{"formula": "ZrNbTc", "sg": "I4mm", "xc": "r2SCAN meta-GGA", "300 K resistivity of 8-nm-wide square nanowires from r2SCAN, corrected for spin-orbit interaction where applicable [uOhm cm]": 18.6, "Drude relaxation time at room temperature (r2SCAN, with any spin-orbit correction) [fs]": 13.4, "phonon-limited resistivity at 77 K from the Ziman formula (r2SCAN, including any spin-orbit correction) [uOhm cm]": 1.55, "ħω_p (r²SCAN) [eV]": 5.61, "temperature coefficient of the phonon-limited resistivity at room temperature (r2SCAN, with any spin-orbit correction) [% per K]": 0.370, "resistivity anisotropy ρ_max/ρ_min (r2SCAN, with any spin-orbit correction)": 2.15}
{"formula": "CaRh2Si2", "sg": "I4/mmm", "xc": "r2SCAN meta-GGA", "300 K resistivity of 8-nm-wide square nanowires from r2SCAN, corrected for spin-orbit interaction where applicable [uOhm cm]": 22.6, "Drude relaxation time at room temperature (r2SCAN, with any spin-orbit correction) [fs]": 21.4, "phonon-limited resistivity at 77 K from the Ziman formula (r2SCAN, including any spin-orbit correction) [uOhm cm]": 1.10, "unscreened free-carrier plasma energy (r2SCAN meta-GGA, any SOC correction included) [eV]": 4.60, "temperature coefficient of the phonon-limited resistivity at room temperature (r2SCAN, with any spin-orbit correction) [% per K]": 0.402, "ratio of the resistivity along the least conductive direction to that along the most conductive": 1.63}